First-principles data

amorphous SiO2 with 4.1 OH/nm², reaction O-H* + Zr(NMe2)4 → O-Zr(NMe2)3* + HNMe2 (Zr(NMe2)4 = tetrakis(dimethylamido)zirconium) at a full inhibitor layer of acetic acid (bound by AcOH + OH* → C2H3O2* + H2O; 3.4 per nm²), less one molecule per cell,, 1.45 nm² cell, gas at 10 Pa; transition-state theory on r2SCAN+rVV10 (remark: not checked against measurements; from a constrained structure, not a true saddle; one patch of a glass that a learned potential made; the slab has a lower form; with estimated vibrations); Arrhenius activation energy of the reaction from the adsorbed state (250 °C): 0.06 eV; log10 of the prefactor of the reaction from the adsorbed state in s⁻¹ (250 °C): 13.1; log10 of the rate constant of the reaction from the adsorbed state in s⁻¹ (250 °C): 12.5; log10 of the reverse rate constant in s⁻¹ (250 °C): -0.4; log10 of the reaction probability per collision (250 °C): -1.1
a-Si3N4 with 4.3 NH2/nm² and 4.3 NH/nm², reaction WF6 → WF5* + F* at a full inhibitor layer of acetic acid (bound by AcOH + NH2* → C2H3O2* + NH3; 4.3 per nm²), 1.16 nm² cell, gas at 10 Pa; transition-state theory on r2SCAN+rVV10 (remark: not checked against measurements; its edge-sharing tetrahedra may be unusually reactive; one patch of a glass that a learned potential made; the slab has a lower form; with estimated vibrations); Arrhenius activation energy of the reaction from the adsorbed state (400 °C): 0.29 eV; log10 of the prefactor of the reaction from the adsorbed state in s⁻¹ (400 °C): 11.8; log10 of the rate constant of the reaction from the adsorbed state in s⁻¹ (400 °C): 9.6; log10 of the reverse rate constant in s⁻¹ (400 °C): 6.6; log10 of the forward rate per site in s⁻¹, ignoring the reverse reaction (400 °C): 0.9
bare (0001) face of ruthenium, reaction HfCpCl3 → C5H4Cl3Hf* + H* (by C-H scission; HfCpCl3 = trichloro(cyclopentadienyl)hafnium) at a full inhibitor layer of aniline (bound by aniline → C6H6N* + ½ H2; 1.9 per nm²), 1.57 nm² cell, gas at 10 Pa; transition-state theory on optB88-vdW//r2SCAN+rVV10 (remark: not checked against measurements; with estimated vibrations); Arrhenius activation energy of the reaction from the adsorbed state (250 °C): 1.15 eV; log10 of the rate constant of the reaction from the adsorbed state in s⁻¹ (250 °C): 2.3; log10 of the reverse rate constant in s⁻¹ (250 °C): 7.9; log10 of the reaction probability per collision (250 °C): 0.0
amorphous Al2O3 with 7.2 OH/nm², reaction [C2H5O]* + Mo(PhEt)2 → [C2H5O]Mo(PhEt)* + PhEt (Mo(PhEt)2 = bis(ethylbenzene)molybdenum) at a full inhibitor layer of ethanol (bound by EtOH + OH* → C2H5O* + H2O; 5.4 per nm²), less one molecule per cell,, 1.11 nm² cell, gas at 10 Pa; transition-state theory on rev-vdW-DF2//r2SCAN+rVV10 (remark: not checked against measurements; crowded by its periodic images; from a constrained structure, not a true saddle; one patch of a glass that a learned potential made; the slab has a lower form; the top may be a constrained point on the way into the layer; with estimated vibrations); Arrhenius activation energy of the reaction from the adsorbed state (250 °C): 3.14 eV; log10 of the rate constant of the reaction from the adsorbed state in s⁻¹ (250 °C): -18.1